DFT results

TiAuAl, thin (11-20)-oriented layer, ≈9-Å-thick layer | PBEsol | calculated electronic band gap 0.00 eV
IrPt2S6 (#12), atomically thin sheet, 1-layer | rev-vdW-DF2 | calculated electronic band gap 0.00 eV